Simulation summary

compound  system  theory  remark  result
free-standing (11-20) film of 5 cation layers cut from hexagonal (P-3m1) La2O3  indexed on a 3.9 × 3.9 × 6.1 Å cell, bare  r²SCAN+rVV10  not checked against measurements  distance between cation planes 1 and 2, counting inward from the surface (average of top and bottom faces) 1.861 Å; distance between cation planes 2 and 3, counting inward from the surface (average of top and bottom faces) 2.005 Å
hexagonal HfRuP  r2SCAN structure  PBEsol + Boltzmann transport with a constant relaxation time  the same calculation in r2SCAN missed its lab check on Hall coefficients for a constant mean free path; a component's sign depends on the scattering that is assumed; so anisotropic that a polycrystal's value can lie far from the mean  normal Hall coefficient at 295 K (low field along a, negative for n-type conduction) 0.271 ×10⁻¹⁰ m³/C; RH (ordinary, B → 0, B ∥ c, T = 295 K, negative if electron-like) 18.3 ×10⁻¹⁰ m³/C; 295 K ordinary Hall coeff. (low field, avg. over directions, − for electrons, + for holes) 6.27 ×10⁻¹⁰ m³/C
AlN(0001), with NH2 on three in four of the top Al atoms and NH3 on the rest, carrying the product of N-H* + Mo(NtBu)2(NMe2)2 → N-Mo(NtBu)2(NMe2)* + HNMe2  reaction Mo(NtBu)2(NMe2)* + H2 → MoH(NtBu)2* + HNMe2, 1.00 nm² cell, gas at 10 Pa  transition-state theory on ωB97M-V//r²SCAN+rVV10  not checked against measurements; the adsorbed and transition states count from slightly different forms of the surface; the polar slab has an unscreened field; the precursor's own reaction is doubtful; the reference surface relaxed to a lower form  log10 of the net turnover frequency in s⁻¹ at 150 °C, neglecting competing reactions -19.0; log10 of the net turnover frequency in s⁻¹ at 250 °C, neglecting competing reactions -14.9; log10 of the net turnover frequency in s⁻¹ at 350 °C, neglecting competing reactions -12.1; log10 of the net turnover frequency in s⁻¹ at 450 °C, neglecting competing reactions -10.0
sinoite (disilicon dinitride oxide)  vacancy–carbon complex (Va_{O}–C_{N}), charge -1, atom: Si with 1 C at 1.76 Å and 2 N at 1.77 to 1.79 Å, 1.4 Å from the defect  r²SCAN ΔSCF  such values missed their lab check; the frozen core may make Si's shifts 10 to 20% too large  change in silicon 2p binding energy from its perfect-crystal value -2.09 eV; initial-state contribution to the Si 2p core-level shift relative to the perfect crystal -1.45 eV; final-state contribution to the Si 2p core-level shift relative to the perfect crystal -0.64 eV
gaseous AlMe(OMe)2  name: dimethoxo(methyl)aluminium  ωB97X-D3(BJ)  -  Hirshfeld charge q(Al) 0.66 e; methyl ligand charge (Hirshfeld) -0.16 e; Hirshfeld charge per OMe ligand -0.25 e
hydrogen-terminated (100) surface of Si0.5Ge0.5 (2×1 reconstruction, one H per dimer atom)  reaction Si-H* + BCl3 → Si-BCl2* + HCl (ligand exchange on a hydrogen-ended surface), 1.22 nm² cell  transition-state theory on ωB97M-V//r²SCAN+rVV10  not checked against measurements; one random arrangement of the alloy  log10 k (s⁻¹) for barrier crossing from the adsorbed state, 300 °C -2.5; log10 k (s⁻¹) for barrier crossing from the adsorbed state, 400 °C -0.3
gas-phase abstraction NbH3Cp2 + OH → NbH2Cp2 + H2O  -  PW6B95-D3(BJ)//ωB97X-D3(BJ)  the same calculation in ωB97M-V missed its lab check on transition metals' reaction enthalpies  enthalpy change of the reaction at 298 K -233.0 kJ mol⁻¹
hydrogen-free silicon oxycarbide glass with 9 atomic percent carbon (simulated as Si42C10O64)  one He atom, at one cell's bottleneck, in a ring of 6 Si, 1 C and 5 O atoms, centred 1.78 Å from the nearest atom of the undisturbed glass, closest contact He to O 2.16 Å  PBE0-D3(BJ) on r²SCAN+rVV10 geometries  not checked against measurements; the glass is a bond-switching model  Ea for permeation (highest transition state on the easiest route through the glass vs. the free gas) 0.65 eV; bottleneck energy of the easiest diffusion path through the glass, relative to the most stable site 0.70 eV